Task: estimate the rev-vdW-DF2//r2SCAN+rVV10 result for the reaction N-H* + Ru(EtCp)(dmpd) → N-Ru(EtCp)* + Hdmpd (Ru(EtCp)(dmpd) = (2,4-dimethylpentadienyl)(ethylcyclopentadienyl)ruthenium) at a full inhibitor layer of acetic acid (bound by AcOH + NH2* → C2H3O2* + NH3; 4.3 per nm²) on amorphous Si3N4 film surface with NH2 and NH site densities of 4.3 and 4.3 nm⁻², respectively (slab cell with a surface area of 1.16 nm²) (remark: not checked against measurements; its edge-sharing tetrahedra may be unusually reactive; one patch of a glass that a learned potential made; the slab has a lower form).
Answer: ΔE, separated reactants → adsorbed products 0.64 eV and ΔE, separated reactants → separated products 1.57 eV

Task: estimate the scalar-relativistic ωB97M-V result for a free pair of neutral palladium and iridium atoms (lowest state found, impact parameter b = 0, vs. E_cm) (remark: not checked against measurements).
Answer: internuclear separation at closest approach for E = 300 eV 0.966 Å, internuclear separation at closest approach for E = 1000 eV 0.736 Å and internuclear separation at closest approach for E = 3000 eV 0.542 Å

Task: estimate the transition-state theory on optB88-vdW//r2SCAN+rVV10 result for the reaction Hf(NMe2)4 → C8H23HfN4* + H* (by C-H scission; Hf(NMe2)4 = tetrakis(dimethylamido)hafnium) at a full inhibitor layer of 3-hexyne (bound by hexyne → C6H9* + ½ H2; 3.3 per nm²), less one molecule per cell, on Mo (110), bare (in-plane cell area 1.54 nm², pressure of the gas 10 Pa) (remark: not checked against measurements; assumes that the H is carried off; with estimated vibrations).
Answer: lg(r_net / s⁻¹) per site, competing pathways excluded, T = 150 °C -2.2, lg(r_net / s⁻¹) per site, competing pathways excluded, T = 250 °C -3.0 and lg(r_net / s⁻¹) per site, competing pathways excluded, T = 350 °C -3.4

Task: estimate the DFT-HSE06 result for tetragonal (P42/nmc) HfO2 with Zr on 50% of the cation sites, with the dopants filling adjacent cation planes in turn, normal to the polar phase's c axis (stress-free, Hf16Zr16O64 cell) (remark: the same calculation in r2SCAN+rVV10 missed its lab check; functionals disagree widely).
Answer: mean static dielectric constant at fixed strain 63.2, lowest principal static dielectric constant at constant strain 17.7, ε_2^S (static, ε_1^S ≤ ε_2^S ≤ ε_3^S, principal values) 84.9 and largest principal static ε_r at constant strain 86.9

Task: estimate the LDA on r2SCAN+rVV10 geometries result for (La_Zr, V_O) defect pair at the 180° domain wall parallel to (100) in the polar orthorhombic Pca2₁ phase of ZrO2 (with the tetragonal pattern reversed and the polar layers in register, charge +1, defect at (0, 0, 0) and (0.25, -0.25, 0.25) of the non-polar parent's cell, 3-fold O site, one defect per 51 Å² of wall) (remark: not checked against measurements; uncorrected for its images' field, which can attract the wall).
Answer: abs(E_domain 1 − E_domain 2) of the defect 0.005 eV

Task: estimate the B2GP-PLYP-D3(BJ)//ωB97X-D3(BJ) result for the gas-phase dissociation GaH3(py) → GaH3 + pyridine (py: pyridine) (remark: not checked against measurements).
Answer: energy required to break the bond at T = 0 K 1.00 eV

Task: estimate the transition-state theory on optB88-vdW//r2SCAN+rVV10 result for HfCl4 adsorbed on a full inhibitor layer of acetic acid (bound by AcOH + OH* → C2H3O2* + H2O; 5.6 per nm²) on Cu2O(100) with 5.6 bridging OH per nm² (a model of copper's native oxide) (1.43 nm² cell, gas at 10 Pa) (remark: not checked against measurements; with estimated vibrations).
Answer: log10 θ_mol,eq (fractional, non-reactive) at 250 °C 0.0

Q: What does LC-ωPBE-D3(BJ)/SMD//B3LYP-D4 give for the aqueous cleavage of the Si-C bond of SiF3-CH3 (a cluster model of a low-k organosilicate) by F⁻ (no further explicit waters, etchant at 1 mol/L, associative path) (remark: this method missed its lab check; no saddle was found, so a constrained structure stands in for it; with so few waters the separated reactants lie too high, so the etchant seems too reactive)?
A: The Gibbs energy of the second transition state relative to the separated reactants (Si-C breaks, 25 °C) is 186.7 kJ/mol.

Task: estimate the PBEsol on rescaled r2SCAN geometries result for the Ru-F complex formed by replacing two Cu atoms with one Ru and one F in cubic copper (Fm-3m) (supercell size: 108 sites) (remark: not checked against measurements; only an order of magnitude, with no vibrational entropy).
Answer: log₁₀ K_pair at 100 °C (dilute-limit equilibrium ratio of pair concentration to the product of isolated-solute concentrations, all per host atom) 0.7 and log₁₀ K_pair at 400 °C (dilute-limit equilibrium ratio of pair concentration to the product of isolated-solute concentrations, all per host atom) 0.5

Q: What does r2SCAN+rVV10 give for the reaction SiHCl3(g) + H* → SiHCl2* + HCl(g) (exchange with a surface group; the two bonds swap partners) at a surface Si atom that is rebonded to a step on H/Si(001)-(2×1) with rebonded SB-type steps (lateral cell area of 4.73 nm²)?
A: The length of the newly formed Si-Si bond in the product is 2.33 Å.

Task: estimate the HSE06 on r2SCAN geometries result for an O atom (bonded to 1 Ga and 3 Zn; to 2 Ga and 2 Zn without the defect; 2.93 Å from the defect) at an O vacancy holding one H (charge -1; as H on metal; the missing O was bonded to 1 In and 2 Zn; nearest metals Zn at 1.2 Å, In at 1.9 Å, Zn at 2.1 Å, Ga at 3.1 Å and Zn at 3.7 Å) in amorphous InGaZnO4 of low density (5.53 g/cm³) (remark: such values missed their lab check; a learned potential made the glass; metals trap two of the electrons, and in HSE06 such forms are almost never as stable as charge +1; includes a lasting rearrangement of the glass).
Answer: ¹⁷O quadrupolar coupling constant C_Q 2.44 MHz

Q: What does rev-vdW-DF2 give for subsurface C_i beneath Al/Co-terminated CoAl(110) (C areal density 1.5 nm⁻², energetically preferred site between 2.15 and 4.3 Å deep) (remark: a whole plane shifted sideways, so it may depend on the slab's size)?
A: The ν_min(C) (lowest of 3 modes, fixed host) is 581 cm^-1, the C vibrational frequency (second highest of three modes, frozen lattice) is 601 cm^-1 and the largest of the three carbon vibration frequencies in the rigid-lattice approximation is 819 cm^-1.